HSE06 on r2SCAN geometries run on low-density a-InGaZnO4 (ρ = 5.53 g/cm³), Zn atom (bonded to 4 O; 3.26 Å from the defect) at an O vacancy holding two H (charge +2; as one H on metal and a hydroxyl; the missing O was bonded to 3 In and 1 Ga; nearest metals Ga at 1.9 Å, In at 2.3 Å, In at 2.4 Å, In at 2.6 Å and In at 3.5 Å) (remark: such values missed their lab check; a learned potential made the glass; includes a lasting rearrangement of the glass) finished: quadrupole coupling C_Q of ⁶⁷Zn = -24.3 MHz